DFT results

* rhombohedral ZnB2O4 (#148): HSE06 theoretical bandgap 6.97 eV
* orthorhombic Cr3Zr2Si5 (#72): r2SCAN (remark: the magnetic order is undecided) maximum on-site magnetic moment 1.56 Bohr magnetons, saturation magnetic polarisation Js 0.00 T, magnitude of the spin polarization at the Fermi level 0.00 %, energy by which FM order is favored over the best competing order -17 meV per magnetic atom
* orthorhombic MnSe2 (#58): HSE06 average altermagnetic spin splitting (HSE06) 0.049 eV
* tetragonal AuPd6Fe (#123), double counting: fixed, bands: r2scan, kelvin: 600: r2SCAN+DMFT at 600 K with a fixed double counting, paramagnetic PM-state E_gap (DMFT) 0.0 eV, largest persistent on-site moment along one axis in the paramagnetic DMFT solution 3.12 Bohr magnetons, largest single-axis instantaneous local moment from dynamical mean-field theory 3.23 Bohr magnetons
* Rh2Pd3Bi4 (P21/m): r2SCAN+rVV10 magnetization M 0.00 Bohr magnetons per atom
* monoclinic AlAg3P2 (#6): r2SCAN+rVV10 E_f -0.18 eV per atom
* tetragonal Ni5Cu2O8 (#128): r2SCAN+U shear modulus μ 84 GPa, modulus of elasticity in tension 217 GPa
* rhombohedral Ti4MgRb4Te9 (#160), double counting: fixed, kelvin: 600: PBEsol+DMFT at 600 K with a fixed double counting magnetic-ion PDOS normalized to the total DOS at the poorer DMFT gap edge (0 when the gap is absent or determined by a wide band) 0.00 %
* triclinic Hf2SrO5 (#1): r2SCAN mass per unit volume 7.91 g/cc, signed distance to the hull of all other phases (positive above) 35 meV per atom, cohesive energy per atom 7.26 eV per atom
* orthorhombic GaSiBO5 (#62): r2SCAN E_f -2.51 eV per atom
* orthorhombic AlNbZr (#25): r2SCAN E_f -0.35 eV per atom
* YAu4P2F (Pm): r2SCAN+rVV10 mass per unit volume 11.07 g/cc, signed distance to the hull of all other phases (positive above) 126 meV per atom, cohesive energy per atom 4.43 eV per atom
* trigonal TiMgLuH7 (#156): r2SCAN+rVV10 magnetization M 0.00 Bohr magnetons per atom
* tetragonal WRuO4 (#109): r2SCAN+U bulk elastic modulus 263 GPa
* monoclinic TiCs4F10 (#5): HSE06 theoretical smallest direct gap 3.52 eV
* monoclinic NaRuO5As (#15): r2SCAN magnetization M 0.00 Bohr magnetons per atom
* monoclinic AlNiCo3Si3 (#4), (100) slab, spin-restricted: r2SCAN surface energy 2.02 J m⁻²
* orthorhombic GaNi3P3 (#44): r2SCAN+rVV10 volume per atom 15.2 Å^3/atom
* rhombohedral Mn3Y2P4 (#166): r2SCAN+rVV10 volume per atom 19.1 Å^3/atom
* TaFe3 (I-42d): r2SCAN μ0H_a (r2SCAN, self-consistent) 0.3 T, magnetic hardness parameter κ (self-consistent r2SCAN) 0.33, (BH)max upper limit (r2SCAN, self-consistent) 298 kJ/m³, μ_0M (r2SCAN) 1.47 T
* rhombohedral Rh3CoSr2 (#166): r2SCAN volume per atom 18.8 Å^3/atom
* tetragonal Zn2K2O3 (#135), spin-restricted: r2SCAN theoretical smallest direct gap 1.56 eV
* trigonal Pd2Ni6Co3H5 (#164): r2SCAN (remark: the magnetic order is undecided) magnetization M 0.47 Bohr magnetons per atom
* triclinic MoScSbO6 (#2): r2SCAN+rVV10 E_f -2.43 eV per atom